First-principles data

With r2SCAN+rVV10, we obtain for Au1 Na1 Te1 (space group Cmme, #67) a total magnetic moment per atom of 0.00 μB/atom.